formula  case  method  remark  result
hydroxylated (-111) face of monoclinic-phase HfO2 bearing 2.3 terminal and 2.3 bridging OH groups per square nanometer  C atom (bonded to 3 H and C) of intact adsorbed EtOH, adsorbate coverage of 0.76 per nm²  r2SCAN+rVV10  -  carbon–hydrogen bond length 1.09 angstrom; carbon–carbon bond length 1.51 angstrom; z coordinate relative to the highest non-hydrogen atom of the slab without adsorbate 2.7 angstrom
the gas-phase ion-pair formation e⁻ + Ru(O)H → RuO⁺ + H⁻ + e⁻  -  ωB97M-V//ωB97X-D3(BJ)  not checked against measurements; a ground state's spin is unsure  thermochemical threshold Eth(0 K) 10.36 eV